Task: estimate the HSE06 hybrid DFT result for Hf₈FeCoZn₂ [I4/mmm] (remark: doubtful: the cells may be in different spin or electronic states, so their differences needn't come from the stated change).
Answer: mixing enthalpy with respect to P4/mmm Hf₄FeZn and P4/mmm Hf₄CoZn -16.93 meV atom⁻¹